First-principles data

Mo2RuCo in P4/mmm | DFT (PBEsol) | elastic stiffness constant C13 230.4 GPa | elastic stiffness constant C33 429.9 GPa | elastic stiffness constant C44 171.7 GPa | Poisson's ratio (Voigt–Reuss–Hill average) 0.313 | polycrystalline longitudinal elastic wave velocity vl 6.515 km s⁻¹ | polycrystalline transverse sound velocity 3.402 km s⁻¹
YSc2Sb3 in I4/mmm | PET-OMAD-S (machine-learned potential) | formation energy -1.04 eV atom⁻¹